Simulation summary

According to PET-MAD-S 1.6 (machine-learned potential), AgHg2InS4 [Cm, No. 8] (remark: without LO-TO splitting) has a top zone-centre optical mode of 310 1/cm.
According to PBEsol, monoclinic AlNbO4 [C2/m] (+3% shear strain between [100] and [010]) (remark: doubtful) has a directionally averaged hole effective mass (harmonic mean) of 2.840 m_0.
At the r²SCAN+rVV10 level, In4GaP4Sb [Imm2, No. 44] (remark: doubtful: it includes the strain energy of another functional's geometry) shows a ΔH_f of -0.3 eV atom⁻¹.
According to PET-MAD-S 1.6 (machine-learned potential), Ti6RuCu [I4/mmm, No. 139] (remark: without LO-TO splitting) has a top zone-centre optical mode of 257 1/cm.
According to PBEsol, Fe5Co3B8 [Cm, No. 8] has a spin polarisation near the Fermi level of -55.33 % and a highest spin moment of any atom of 1.087 Bohr magnetons.
At the PET-MAD-S 1.6 (machine-learned potential) level, MgCdZn3Se5 [Imm2] shows a volume per atom of 25 A^3/atom.
At the HSE06+D3 level, SeO3 [Cmcm, No. 63] (P = 2 GPa) shows a lattice parameter a of 5.576 Å, a length of lattice vector b of 9.629 Å, a unit-cell parameter c of 5.172 Å, a crystal density of 3.037 g cm⁻³, an average nearest-neighbor distance of 1.587 Å and a minimum first-shell distance around Se of 1.578 Å. Experimentally, SeO3 (P-421c) at ambient pressure has a density of 3.44 g/cm³.
At the PBEsol level, MgBeCd4S6 [Cm] shows a m_e* of 0.19 m_0.
According to PBEsol, CdHgZn2Te4 [Pm, No. 6] has a ⟨d_NN⟩ (Te site, 4-fold coordination) of 2.723 Å.
At the HSE06 level, Li2MoTe4 [I-42m, No. 121] (P = 1 GPa) shows a theoretical bandgap energy of 0.5 eV.
At the LDA+U level, Sr2NiTaO6 [Fm-3m] shows a net magnetization of 0.1 μB per atom.
According to PBEsol, InYSe2 [Cmme, No. 67] has a volume per atom of 24 A^3/atom.
At the PBEsol level, PbSrSTe [R3m, No. 160] shows a theoretical bandgap energy of 1.6 eV.
According to LDA, K2PdHg2Cl8 [C2/m, No. 12] (remark: doubtful: it relaxed to a cell whose proportions differ from the given one's by over 8%) has a m_e* of 1.70 m_0.
According to r²SCAN+D3(BJ), W2Ta2S5Te3 [P3m1] has a ΔH_f of -0.7 eV atom⁻¹.
At the mBEEF level, NbMo2O6 [P42/mnm, No. 136] shows a density of states within about 0.4 eV of the Fermi energy of 0.338 states/eV per atom.
According to PBEsol, Cd3Zn2STe4 [Cm] (at 3 GPa) has a volume per atom of 28 A^3/atom.
According to SevenNet-l3i5 (machine-learned potential), CaGaAsO [P63mc] (+2.25% shear strain between [0001] and [1-100]) has an E_strain of 0.686 meV atom⁻¹ and a shearing stress (τ) of 0.508 GPa.
At the GLLB-SC level, BeS [P-3m1] (remark: doubtful) shows a directionally averaged hole effective mass (harmonic mean) of 0.689 m_0.
According to r²SCAN, Si2GeC3 [Cm, No. 8] (Cm site ordering, fraction of unlike pairs = 50%) has a lattice parameter a of 31.17 Å, a length of lattice vector b of 3.129 Å, a unit-cell parameter c of 5.416 Å, a crystal density of 4.209 g cm⁻³, an average nearest-neighbor distance of 1.897 Å and a ∠(a, c) of the conventional cell of 100.0 deg.
According to SevenNet-0 (machine-learned potential), Co2AgCu2 [R-3m, No. 166] has a G_Hill of 43.55 GPa, a polycrystalline Young's modulus (Hill) of 119.0 GPa, an elastic constant C11 of 237.6 GPa, an elastic constant C12 of 135.2 GPa, an elastic constant C13 of 83.25 GPa and an elastic constant C33 of 263.6 GPa.
According to PBEsol, Cu2C2N2SeS [Pm, No. 6] has a directionally averaged hole effective mass (harmonic mean) of 0.545 m_0.
At the PBEsol level, ordered AlP0.2Sb0.8 [I-4, No. 82] shows a v_t (polycrystal) of 2.808 km s⁻¹ and an elastic-constant Debye temperature T_D of 309.3 K.
At the mBEEF level, La2Ni4GaAl3 [P-4m2] shows a density of states within about 0.2 eV of the Fermi energy of 0.753 states/eV per atom.
At the PBEsol level, Pb3CdSe2Te2 [R-3m, No. 166] (biaxial ε_∥ = -0.75%, (11-20) plane) shows a theoretical bandgap energy of 0.5 eV.
At the r²SCAN level, In4BP4Sb [Imm2, No. 44] shows a theoretical bandgap energy of 0.0 eV.
According to MACE-MPA-0 (machine-learned potential), RhPt5Al4 [P4/mmm] (remark: without LO-TO splitting) has a top zone-centre optical mode of 309 1/cm.
At the HSE06 level, ScTiNi2 [P4/mmm, No. 123] shows a density of states within about 0.2 eV of the Fermi energy of 0.573 states/eV per atom and an average band velocity magnitude at E_F of 5.601 10⁵ m/s.
According to rev-vdW-DF2, As2S2Se [R3m, No. 160] (remark: doubtful) has a m_e* of 0.19 m_0.
At the PBEsol level, Pt [R-3m] (+2% biaxial strain in the (0001) plane) (remark: doubtful) shows an E_strain of 12.80 meV atom⁻¹.
At the rVV10 level, C4H9NO2Se [P-1, No. 2] (+1% uniaxial deformation along [010]) shows a volume per atom of 9 A^3/atom.
At the PBEsol level, Cu2InGa4 [C2/m, No. 12] (biaxial ε_∥ = +3%, (100) plane) shows a volume per atom of 17 A^3/atom.